DFT results

Formula  Space group  Case  Functional  Result
beta-SbO2  -  (001) slab, 9.1 Å slab  SevenNet-0 (machine-learned potential)  surface energy 1.21 J/m2
titanium niobium oxide (TiNbO4)  Cmmm  (100) slab, 9.9 Å slab  LDA  work function 4.97 eV